First-principles data

When an O atom (of a hydroxyl; neighbours In at 2.24 Å (which has 6 O), In at 2.25 Å (6 O), In at 2.25 Å (5 O); H at 0.977 Å; 0.98 Å from the defect) at interstitial H (charge +1; as a hydroxyl; nearest metals In at 2.8 Å, In at 2.8 Å, Ga at 2.8 Å, In at 2.9 Å and Ga at 2.9 Å) in a-InGaZnO₄ at a low density of 4.75 g/cm³ (1 eV smearing, energy calibration from the experimental ZnO peak position) is calculated with LAK with a full core hole on r2SCAN geometries (remark: such values missed their lab check; a learned potential made the glass), the leading-edge position of the O K-edge XAS at σ_abs = 0.25 Mb is 533.57 eV, the intensity-weighted mean energy of the O K-edge absorption (528–548 eV) is 539.05 eV, the O K-edge XAS peak position (1st of 2 peaks) is 535.9 eV and the energy of the 2nd of 2 peaks in the O K-edge XANES is 538.6 eV.
When a perovskite (CaTiO₃)_8 cell with 1 H inserted interstitially and Sc occupying 1 of the Ti positions (zero-stress geometry in P1, lowest-energy atomic arrangement found, axes chosen so that a_pc ≤ b_pc ≤ c_pc) is calculated with LDA (remark: the same calculation in r2SCAN+rVV10 missed its lab check; the cell is polar, so this may be a frozen ferroelectric's response), the ω_soft (E ∥ a) is 70 cm^-1, the soft-mode wavenumber along b is 86 cm^-1, the soft-mode frequency (E ∥ c) is 150 cm^-1, the fraction of the a-axis ionic permittivity due to the soft mode is 0.50, the fraction of the b-axis ionic permittivity due to the soft mode is 0.47 and the Δε_soft/ε_ion along c is 0.20.